Simulation summary

[r2SCAN] Pd₅Bi₄ (Pmm2): B_0 = 104 GPa
[r2SCAN] EuZnIn (P63/mmc): B_0 = 44 GPa